According to r2SCAN+rVV10, a surface Ir atom (bonded to 9 Ir, and to Cl and Al of the adsorbate; 0.1 Å above the adsorbate-free surface's top heavy atom) beside the adsorbed product of the step AlCl3 → AlCl2* + Cl* on bare Ir(111) (coverage 0.98 per nm²) (remark: the product may have lower forms) has a shortest bond length Ir-Ir of 2.71 Å, a longest bond length Ir-Ir of 2.79 Å, a bond length Ir-Cl (to the adsorbate) of 2.49 Å and a bond length Ir-Al (to the adsorbate) of 2.98 Å.